{"formula": "In2AlP2As", "sg": "P3m1", "xc": "DFT (PBE)", "lattice constant a [Å]": 4.153, "lattice constant c [Å]": 10.21}
{"formula": "GeSi2", "sg": "P-3m1", "case": "substitutional C impurity at the Ge site, 1 of 8 replaced", "xc": "DFT (PBE)", "lattice constant a [Å]": 3.868, "lattice constant c [Å]": 9.428, "mean distance from the doped site to its 4 nearest neighbours [Å]": 2.062, "change in volume per atom [%]": -5.487}
{"formula": "MgZn5S3Te3", "sg": "Pm", "case": "substitutional Cu impurity at the Zn site (site 2 of 5), 1 of 10 replaced", "xc": "r2SCAN meta-GGA", "lattice constant a [Å]": 7.066, "lattice constant b [Å]": 4.070, "lattice constant c [Å]": 10.05, "mean distance from the doped site to its 4 nearest neighbours [Å]": 2.478, "change in volume per atom [%]": -1.321}
{"formula": "MoVSSe3", "sg": "P3m1", "case": "under -1% of biaxial strain in the (0001) plane", "xc": "PBE+D3(BJ)", "lattice constant a [Å]": 3.216, "lattice constant c [Å]": 12.37}
{"formula": "TiP", "sg": "P63/mmc", "xc": "DFT (PBEsol)", "lattice constant a [Å]": 3.455, "lattice constant c [Å]": 11.61, "expt.": "a = 3.513, c = 11.75 Å (TiAs type, 298 K)"}
{"formula": "yttrium niobate", "sg": "P2/c", "xc": "r2SCAN meta-GGA", "lattice constant a [Å]": 5.107, "lattice constant b [Å]": 5.432, "lattice constant c [Å]": 5.313, "density [g/cm³]": 5.566, "mean distance to the nearest neighbour [Å]": 1.969, "β of the conventional cell [°]": 95.69, "expt.": "YNbO4 (C2/c): density = 5.52 g/cm³"}
{"formula": "Pb2SnSeTe2", "sg": "Cm", "xc": "r2SCAN meta-GGA", "lattice constant a [Å]": 23.42, "lattice constant b [Å]": 4.495, "lattice constant c [Å]": 7.892, "density [g/cm³]": 7.353, "mean distance to the nearest neighbour [Å]": 3.033, "β of the conventional cell [°]": 109.4}
{"formula": "AlMo", "sg": "Cmmm", "xc": "DFT (PBE)", "lattice constant a [Å]": 3.313, "lattice constant b [Å]": 4.332, "lattice constant c [Å]": 4.270, "density [g/cm³]": 6.662, "mean distance to the nearest neighbour [Å]": 2.702, "shortest distance between two atoms [Å]": 2.702}